Compound & Space group & Functional & Remark & Direct absorption edge (α = 1 μm⁻¹) [eV] & Calculated absorption onset relative to the band gap [eV] & Direct absorption edge (α = 10 μm⁻¹) [eV] & α_dir(589 nm) [per μm] & Theoretical maximum power conversion efficiency of a 0.5 μm thick solar cell from direct absorption [%] \\
\hline
tetragonal Ba4PbSe5 & I4 & r2SCAN+rVV10 shifted to the HSE06 gap & - & 3.22 & 0.29 & 3.26 & 0.00 & 2.6 \\
trigonal BaF6InV & P3m1 & r2SCAN+U shifted to the HSE06 gap & - & 3.41 & 0.26 & 5.86 & 0.00 & 0.5 \\
orthorhombic I6LaPr & Amm2 & r2SCAN+rVV10 shifted to the HSE06 gap & 4f levels left out & 3.30 & 0.73 & 3.67 & 0.00 & 3.1 \\
rhombohedral NaO8S2V & R-3 & r2SCAN+U shifted to the HSE06 gap & - & 3.55 & 0.14 & 5.00 & 0.00 & 0.7 \\
MnTi2O5 & Cmcm & r2SCAN+U shifted to the HSE06 gap & - & 2.88 & 0.05 & 3.44 & 0.00 & 5.6 \\
tetragonal Ca2Cs3I7 & I4/mmm & r2SCAN+rVV10 shifted to the HSE06 gap & - & 5.28 & 0.54 & 5.40 & 0.00 & 0.0 \\
CsYSiS4 & P21 & r2SCAN+rVV10 shifted to the HSE06 gap & - & 4.17 & 0.26 & 4.54 & 0.00 & 0.0 \\
monoclinic Br5InMnSr & C2/c & r2SCAN+U+rVV10 shifted to the HSE06 gap & - & 4.34 & 0.10 & 4.52 & 0.00 & 0.0 \\
tetragonal O4RhTa & I4_1md & r2SCAN shifted to the HSE06 gap & - & 2.91 & 0.17 & 3.29 & 0.00 & 5.5 \\
triclinic C12H19BiCl2N2 & P-1 & r2SCAN shifted to the HSE06 gap + spin-orbit coupling & - & 4.38 & 0.00 & 4.43 & 0.00 & 0.0 \\
triclinic CdCr2O14P4 & P-1 & r2SCAN+U shifted to the HSE06 gap & - & 4.73 & 0.44 & 6.19 & 0.00 & 0.0 \\
monoclinic CuMg5O6 & C2/m & r2SCAN shifted to the HSE06 gap & - & 3.67 & 0.04 & 4.49 & 0.00 & 0.4 \\